Computed values

At the r²SCAN+rVV10 level, Fe₃RuS₈ [R3̄, #148] shows a magnetic moment per atom of 0.0 μB/atom. At the r2SCAN meta-GGA level, Ti₃BeB₅ [Amm2, #38] shows a magnetic moment per atom of 0.0 μB/atom. At the r2SCAN meta-GGA level, Cd₄Mn₈Se₃S₉ [P4̄m2, #115] shows a magnetic moment per atom of 0.0 μB/atom. At the r2SCAN meta-GGA level, OsSe₂ (osmium diselenide) [Pa3̄, #205] shows a magnetic moment per atom of 0.0 μB/atom. At the r²SCAN+U level, Cd₃MnO₄ [Pm3̄m, #221] shows a magnetic moment per atom of 0.0 μB/atom. At the r2SCAN meta-GGA level, LiMg₄MnTi₁₈N₂₄ [Immm, #71] shows a magnetic moment per atom of 0.0 μB/atom. According to DFT (PBEsol), W₄B₃ [Imm2, #44] has a magnetic moment per atom of 0.0 μB/atom. According to r2SCAN meta-GGA, LiMgTi2VC2O3 [R3m] has a magnetic moment per atom of 0.0 μB/atom.